Q: What does r²SCAN+rVV10 give for a polar o-phase (Pca21) HfO2 (111) film with 6 layers of metal ions and vacuum on both sides (polar axis c, with 1 × (OH⁻ added on the positive face and H⁺ added on the negative face), doped with 2 N for O and 1 O vacancy per 45 Å² cell, dopants in the middle layers) (remark: not checked against measurements; the doped film is only metastable)?
A: The mean number of cations bound to N is 4, the mean N bond distance is 2.135 Å, the average net Bader charge per N atom is -1.71 e, the shortest distance from O vacancy to N is 4.13 Å, the min. N–N pair distance is 4.34 Å and the average bond vector change in regions remote from the dopants is 0.05 Å.